When Mg12RhIn3 (space group P4/mmm) is calculated with r²SCAN, the elastic stiffness constant C<sub>11</sub> is 71.8 GPa, the elastic stiffness constant C<sub>12</sub> is 34.5 GPa, the elastic stiffness constant C<sub>13</sub> is 43.2 GPa, the elastic stiffness constant C<sub>33</sub> is 61.3 GPa, the elastic stiffness constant C<sub>44</sub> is 27.4 GPa and the elastic stiffness constant C<sub>66</sub> is 30.4 GPa.
We ran r²SCAN on Nb<sub>6</sub>VAu (space group Cmmm, #65) and found that its elastic stiffness constant C<sub>44</sub> is 66.8 GPa, its elastic stiffness constant C<sub>55</sub> is 29.5 GPa and its elastic stiffness constant C<sub>66</sub> is 51.6 GPa.